NbW [I4₁/amd], biaxial ε∥ = -3%, (110) plane | SevenNet-l3i5 (machine-learned potential) | mean atomic volume: 16.7 Å³ per atom
MnCoTe₂ [Pmma], biaxial ε∥ = -2%, (001) plane | DFT-PBEsol | unit-cell edge length a: 5.179 Å | b: 3.808 Å | lattice parameter c: 7.000 Å | mass per unit volume: 8.879 g/cm3 | mean NN distance: 2.576 Å | minimum distance from Te to its nearest neighbors: 2.569 Å
RuPt [R-3m] | DFT (LDA) | D(E) averaged from about 0.2 eV below to about 0.2 eV above EF: 1.358 states/eV per atom | mean carrier speed at the Fermi energy: 4.509 10⁵ m/s
ZrGeSi2O8 [P2/m], +2% biaxial strain in the (100) plane | DFT-PBE | unit-cell edge length a: 4.377 Å | b: 2.947 Å | lattice parameter c: 9.181 Å | mass per unit volume: 4.880 g/cm3 | mean NN distance: 1.858 Å | minimum distance from Si to its nearest neighbors: 1.798 Å
beta-InSe | DFT (LDA) (remark: doubtful: the gap is so narrow that the bands may be inverted) | effective mass of electrons: 0.06 m_0 [experiment: InSe (phase not stated): electron mass = 0.143 m_e]
high quartz (SiO₂), biaxial ε∥ = -2.4%, (101̄0) plane | optB88-vdW | energy relative to the unstrained structure: 9.141 meV atom⁻¹ | half-trace of the in-plane stress tensor (compression negative): -4.352 GPa
Rh₅B₄ [P6₃/mmc], uniaxial strain ε = +1% along [112̄0] | DFT-PBEsol | average Poisson strain: -0.405 %
PbGe₇ [Pmm2] | GFN1-xTB (tight binding) | D(E) averaged from about 0.2 eV below to about 0.2 eV above EF: 0.051 states/eV per atom | polycrystalline shear modulus in the Voigt-Reuss-Hill approximation: 27.10 GPa | Young's modulus (Voigt–Reuss–Hill average): 71.21 GPa | Voigt-Reuss-Hill Poisson ratio ν_VRH: 0.314 | isotropic aggregate VP: 4.191 km s⁻¹ | polycrystalline shear wave velocity: 2.183 km s⁻¹
NbWSe₄ [P6̄m2] | rev-vdW-DF2 | mean atomic volume: 21.4 Å³ per atom
Zr₃Nb₂WN₆ [Cmmm] | DFT-PBE | D(E) averaged from about 0.4 eV below to about 0.4 eV above EF: 0.456 states/eV per atom
SnGe₃ [P3m1], +2.4% axial strain along [0001] at fixed cross-section | PET-OMAD-S (machine-learned potential) | energy relative to the unstrained structure: 4.903 meV atom⁻¹ | uniaxial stress (tension positive): 2.491 GPa
Ni₆MoSi₆ [P6/mmm], biaxial ε∥ = -1.2%, (0001) plane | DFT-PBE | energy relative to the unstrained structure: 4.277 meV atom⁻¹ | half-trace of the in-plane stress tensor (compression negative): -4.719 GPa
KSrFe4As4 [C2/m], +1% uniaxial strain along [001], other dimensions held | DFT-PBEsol | computed bandgap energy: 0.00 eV
VSnSSe3 [Pm] | DFT-PBE | D(E) averaged from about 0.2 eV below to about 0.2 eV above EF: 0.513 states/eV per atom | spin polarization near the Fermi level: 55.55 % | highest spin magnetic moment among all atomic sites: 1.007 μB
NbP [P6̄m2] | DFT-PBE | DOS at EF: 0.221 states/eV per atom | mean carrier speed at the Fermi energy: 3.502 10⁵ m/s
LiBiGe₂O₆ [P4/mmm] | SevenNet-0 (machine-learned potential) | bulk modulus B0: 168 GPa